Simulation summary

1. ferroelectric orthorhombic hafnium oxide, vacancy–Ti complex (Va<sub>O</sub>–Ti<sub>Hf</sub>), charge +1, spin 1/2, on the O site with 4 Hf at a mean 2.18 Å, about C1 symmetry, nucleus: O with 2 Hf at 2.05 to 2.09 Å and 1 Ti at 2.14 Å, 2.14 Å from the atom with the most spin: r²SCAN on HSE06 geometries (remark: the electron may be partly the host's own) ¹⁷O nuclear quadrupole coupling e²Qq/h 2.51 MHz, net unpaired spin inside the atomic Voronoi polyhedron 0.028 electrons